DFT results

Within SevenNet-0 (machine-learned potential), tetragonal Sn₂CSi₅ (No. 111) is found to have a bulk modulus B_0 of 75 GPa.
Within DFT (LDA), cubic Li₂Mg (No. 227) is found to have a bulk modulus B_0 of 24 GPa.
Within MACE-MPA-0 (machine-learned potential), hexagonal Co₄GeSn (No. 187) is found to have a bulk modulus B_0 of 182 GPa.
hexagonal PtAu (No. 187) was studied in SevenNet-l3i5 (machine-learned potential), where its bulk modulus B_0 equals 195 GPa.
orthorhombic Pd₃Au₂NiSn₂ (No. 25) was studied in SevenNet-0 (machine-learned potential), where its bulk modulus B_0 equals 136 GPa.
Within PET-OMat-S (machine-learned potential), ScLiC2 (P4/nmm) is found to have a bulk modulus B_0 of 98 GPa.
Within DFT (PBEsol), cubic LaIn₃ (No. 221) is found to have a bulk modulus B_0 of 57 GPa.
Within PET-OMat-S (machine-learned potential), NbTaW2 (Cmm2) is found to have a bulk modulus B_0 of 229 GPa.